First-principles data

1. monoclinic HfO2 (P21/c), Sc on Hf's site next to interstitial H, net spin 1 μB at charge -1 and 0 μB at charge -2: hybrid DFT (HSE06) (remark: one charge is never the lowest (negative U); the pair isn't bound at some charges; one vibration describes it poorly; such values missed their lab check) HR factor, q = -1, starting at the q = -2 geometry 19, effective vibrational energy ħΩ of the charge -1 state along the -1/-2 configuration coordinate 97 meV, effective vibrational energy ħΩ of the charge -2 state along the -1/-2 configuration coordinate 53 meV
2. Si, germanium in an interstitial position (Geᵢ), net spin 1 μB at charge +1 and 0 μB at charge 0, in a metastable form at charge 0: DFT (r2SCAN) (remark: one charge is never the lowest (negative U); one vibration describes it poorly; from an extrapolated curve; such values missed their lab check) HR factor, q = 0, starting at the q = +1 geometry 24
3. α-quartz O₂Si, nitrogen in an interstitial position (Nᵢ), net spin 0 μB at charge -1 and 1 μB at charge -2, in a metastable form at charge -1: HISS (remark: a lower electronic state was found; one charge is never the lowest (negative U); one vibration describes it poorly; such values missed their lab check) HR factor, q = -1, starting at the q = -2 geometry 120, effective vibrational energy ħΩ of the charge -1 state along the -1/-2 configuration coordinate 26 meV, effective vibrational energy ħΩ of the charge -2 state along the -1/-2 configuration coordinate 38 meV, emission FWHM at 0 K for hole capture in charge state -2 0.72 eV
4. bixbyite In₂O₃ (Ia3̄), oxygen self-interstitial (Oᵢ), net spin 0 μB at charge +2 and 1 μB at charge +1, in a metastable form at charge +2: HISS (remark: a lower electronic state was found; one vibration describes it poorly; such values missed their lab check) HR factor, q = +2, starting at the q = +1 geometry 41, effective vibrational energy ħΩ of the charge +2 state along the +2/+1 configuration coordinate 63 meV, effective vibrational energy ħΩ of the charge +1 state along the +2/+1 configuration coordinate 37 meV